Simulation summary

Formula; Case; Method; Remark; Result
gas-phase oxidative addition of CH4 to Ru(C6H6) to form RuH(C6H6)(CH3); -; r2SCAN-D4//ωB97X-D3(BJ) (ωB97X-V for some structures); "the same calculation in ωB97M-V missed its lab check on activation energies; spin-contaminated; a lower saddle may exist; a far lower saddle may exist"; enthalpy of the singlet transition state for step 2 of 2 relative to the separated reactants at 298 K 0.3 kJ/mol
gas-phase reaction Ru(cyclo[CHCHCHCHN])(EtCp) + Si(CH3)(OSiH3)3 → Ru(cyclo[CHCHCHCHN])(CH3) + Si(OSiH3)3(cyclo[C(CH2CH3)CHCHCHCH]); "second reactant: a molecular model of a methyl; surface modeled: a low-k organosilicate"; PW6B95-D3(BJ)//ωB97X-D3(BJ); not checked against measurements; enthalpy of the singlet transition state for step 1 of 2 relative to the separated reactants at 298 K 240.6 kJ/mol
ligand-exchange pathway from Rh(CH2CHCH2)(CO)2 + GeH4 to RhH(CO)2 + GeH3CH2CHCH2 in the gas phase; -; PW6B95-D3(BJ)//ωB97X-D3(BJ); not checked against measurements; enthalpy of the singlet transition state for step 1 of 2 relative to the separated reactants at 298 K 16.3 kJ/mol
gas-phase protolysis Co(EtCp)2 + HI → Co(EtCp)I + EtCpH; EtCpH: 1-ethylcyclopentadiene; PW6B95-D3(BJ)//ωB97X-D3(BJ); the same calculation in ωB97M-V missed its lab check on activation energies; transition-state enthalpy at 298 K relative to the separated reactants, doublet path, step 2 of 2 40.7 kJ/mol
ligand-exchange channel of the gas-phase PtF6 + SiH3N(CH3)2 reaction leading to Pt(N(CH3)2)F5 + SiH3F; -; PBE0-D3(BJ)//ωB97X-D3(BJ); "not checked against measurements; one step's saddle wasn't found in DFT; strong spin-orbit coupling is left out"; enthalpy of the transition state at 298 K relative to the separated reactants for step 2 of 2 on the triplet pathway -193.0 kJ/mol
addition Ta((CH3)3CN)(N(CH3)2)3(g) + SiH2Cl2(g) → Ta(SiH2ClNC(CH3)3)(N(CH3)2)3Cl(g); -; r2SCAN-D4//ωB97X-D3(BJ); not checked against measurements; enthalpy of the singlet transition state for step 2 of 2 relative to the separated reactants at 298 K -5.9 kJ/mol
the gas-phase ligand exchange HfI4 + TiCl4 → HfClI3 + TiCl3I; -; ωB97M-V//ωB97X-D3(BJ); "not checked against measurements; a lower saddle may exist"; enthalpy of the singlet transition state for step 2 of 2 relative to the separated reactants at 298 K -6.0 kJ/mol
ligand-exchange pathway from TiF4 + Ga(CH3)3 to Ti(CH3)F3 + Ga(CH3)2F in the gas phase; -; CCSD(T)//ωB97X-D3(BJ); "not checked against measurements; DFT didn't confirm the whole path; its basis overbinds saddles with such heavy atoms, so the barrier is probably too low"; enthalpy of the singlet transition state for step 1 of 2 relative to the separated reactants at 298 K -11.4 kJ/mol